Simulation summary

Formula & Symmetry & System & Functional & Remark & Result \\
\hline
Cd4Hg2STe5 & P3m1 & +2% biaxial strain in the (0001) plane, other dimensions held & Stillinger-Weber (force field) & - & lowest optical phonon at the zone centre (negative if imaginary) 23.21 cm⁻¹ \\
CaRuCoAs$_2$ & No. 119 & - & MACE-MPA-0 (machine-learned potential) & doubtful: it relaxed to a cell whose proportions differ from the given one's by over 8% & lowest optical phonon at the zone centre (negative if imaginary) 116.6 cm⁻¹ \\
CsZnBiF$_6$ & No. 149 & -0.5% biaxial strain in the (10-10) plane & GGA-PBEsol & - & lowest optical phonon at the zone centre (negative if imaginary) -35.21 cm⁻¹; mean electronic relative permittivity 2.336; long-wavelength refractive index (mean over directions) 1.528 \\
SnSi$_3$CGe$_3$ & No. 25 & - & GGA-PBEsol & - & lowest optical phonon at the zone centre (negative if imaginary) 87.91 cm⁻¹ \\
dicobalt silicide & No. 225 & - & HSE & doubtful & lowest optical phonon at the zone centre (negative if imaginary) -364.0 cm⁻¹ \\
Zr2InAl & P4/mmm & -0.5% biaxial strain in the (100) plane & HISS & - & lowest optical phonon at the zone centre (negative if imaginary) 107.1 cm⁻¹ \\
Co$_2$Ni$_3$Ag & No. 123 & +1.5% biaxial strain in the (001) plane, other dimensions held & GGA-PBEsol & - & lowest optical phonon at the zone centre (negative if imaginary) 85.32 cm⁻¹ \\
BeHg3S4 & I-42m & +0.5% biaxial strain in the (001) plane & r²SCAN & - & lowest optical phonon at the zone centre (negative if imaginary) 28.15 cm⁻¹ \\